Calculated properties

Calculations on NaBiSn2Te4 (space group P4/mmm, no. 123) with HSE06 with spin-orbit coupling yield a bandgap calculated using HSE06 with SOC of 0.00 eV.

Calculations on ZnGeSb2 (space group Pmma, no. 51) with HSE06 with spin-orbit coupling yield a bandgap calculated using HSE06 with SOC of 0.00 eV and a signed inversion gap at the HSE06 level (positive if normal, negative if inverted) of -0.49 eV.

With HSE06 with spin-orbit coupling, we obtain for Ca2PtHgAs2 (space group Pmmn, no. 59) a bandgap calculated using HSE06 with SOC of 0.00 eV and a signed inversion gap at the HSE06 level (positive if normal, negative if inverted) of -0.34 eV.

Calculations on ordered SrMg0.5Hg0.5Sn (space group P3m1, no. 156) with HSE06 with spin-orbit coupling yield a bandgap calculated using HSE06 with SOC of 0.00 eV.

With HSE06 with spin-orbit coupling, we obtain for Ga2Ge2Te (space group I4_1/amd, no. 141) a bandgap calculated using HSE06 with SOC of 0.17 eV and a signed inversion gap at the HSE06 level (positive if normal, negative if inverted) of 0.17 eV.

Calculations on Ga8PbAs6Te (space group F-43m, no. 216) with HSE06 with spin-orbit coupling yield a bandgap calculated using HSE06 with SOC of 0.00 eV and a signed inversion gap at the HSE06 level (positive if normal, negative if inverted) of -0.42 eV.

Calculations on In4BiSb3 (space group P2/m, no. 10) with HSE06 with spin-orbit coupling yield a bandgap calculated using HSE06 with SOC of 0.00 eV and a signed inversion gap at the HSE06 level (positive if normal, negative if inverted) of -0.01 eV.

With HSE06 with spin-orbit coupling, we obtain for SrPbAs2 (space group I-42d) a bandgap calculated using HSE06 with SOC of 0.19 eV and a signed inversion gap at the HSE06 level (positive if normal, negative if inverted) of 0.19 eV.

With HSE06 with spin-orbit coupling, we obtain for ordered Cd0.5Zn0.5Sb (space group P2_1/m, no. 11) a bandgap calculated using HSE06 with SOC of 0.09 eV and a signed inversion gap at the HSE06 level (positive if normal, negative if inverted) of 0.15 eV.

Calculations on Ag2Se (space group P-3m1, no. 164) with HSE06 with spin-orbit coupling yield a bandgap calculated using HSE06 with SOC of 0.00 eV and a signed inversion gap at the HSE06 level (positive if normal, negative if inverted) of -0.53 eV.